DFT results

Compound & Symmetry & System & Functional & Formation energy [eV] \\
\hline
Al7P2As5 & Imm2 & neutral As vacancy (site 3 of 3), 28-atom cell, from the pure elements & r²SCAN+D4 & 4.50 \\